{"formula": "orthorhombic Ni1 Pt1 Si4 Zr2", "sg": "Cmc21", "case": "Cmc21 ordered phase, 50% dissimilar pairs", "xc": "DFT (PBEsol)", "ΔHf [eV per atom]": -0.59}
{"formula": "triclinic C24H20ClNO2Se2", "sg": "P-1", "xc": "rev-vdW-DF2", "remark": "doubtful: it includes the strain energy of another functional's geometry", "ΔHf [eV per atom]": -0.04}
{"formula": "LiLu2NbO6", "sg": "P21/c", "xc": "r2SCAN+D3(BJ)", "ΔHf [eV per atom]": -3.36}
{"formula": "orthorhombic Ga3 Ti5", "sg": "Cmmm", "xc": "DFT (LDA)", "ΔHf [eV per atom]": -0.45}
{"formula": "C5H5ClIN", "sg": "P21/m", "xc": "PET-OMAD-S+D3(BJ) (machine-learned potential)", "ΔHf [eV per atom]": -0.15}
{"formula": "WTa3S7Te", "sg": "Pm", "xc": "rev-vdW-DF2", "ΔHf [eV per atom]": -1.02}
{"formula": "tetragonal ordered AuIn0.5Ga0.5Te2", "sg": "I-42m", "xc": "PET-OMAD-S (machine-learned potential)", "ΔHf [eV per atom]": -0.14}
{"formula": "monoclinic La4 Pd1 Pt3 Si4", "sg": "Cc", "xc": "r2SCAN-L", "remark": "doubtful: it includes the strain energy of another functional's geometry", "ΔHf [eV per atom]": -1.12}